Calculated properties

With HISS, we obtain for ordered Mg₁.₅Cd₀.₅Hf₂Co₃ (space group Pm, No. 6) a calculated Eg of 0.00 eV.
Calculations on BaSbAsO6 (space group P-31m) with r2SCANh yield a calculated Eg of 4.29 eV.
With HSE06, we obtain for BeZn₃Se₄ (beryllium zinc selenide) (space group P4̄3m, No. 215) (+1.5% uniaxial strain along [001]) a calculated Eg of 2.87 eV.
With HSE06, we obtain for Pd₅PbAs (palladium lead arsenide) (space group P4/mmm, No. 123) (-2.4% biaxial strain in the (001) plane) a calculated Eg of 0.00 eV.
Calculations on Bi₂WO₆ (bismuth tungsten oxide) (space group Aea2, No. 41) (-2% biaxial strain in the (100) plane) with DD-RSH-CAM yield a calculated Eg of 3.93 eV.
Calculations on TaMn4PtC2 (space group Immm) with optB88-vdW yield a calculated Eg of 0.00 eV.
With HSE06, we obtain for the Zr-Ga-Al compound Zr₃Ga₃Al₂ (space group Pmmm, No. 47) a calculated Eg of 0.00 eV.
With PBEsol+SOC, we obtain for the Mo-Mn-Fe-Zn compound MoMnFeZn (space group F4̄3m, No. 216) (-1.5% biaxial strain in the (001) plane) a calculated Eg of 0.00 eV.
With HSE06+D3, we obtain for C₄Cl₆ (space group C2/m, No. 12) (at 3 GPa) a calculated Eg of 5.30 eV.
With r2SCAN, we obtain for HfSn₃S₆Se₂ (space group P3m1, No. 156) a calculated Eg of 0.71 eV.
With HSE06+D3(BJ), we obtain for W2V2SSe7 (space group P3m1) a calculated Eg of 0.00 eV.
Calculations on ZnGa₂S₄ (zinc gallium sulfide) (space group P3̄m1, No. 164) with r2SCAN+D3(BJ) yield a calculated Eg of 1.01 eV.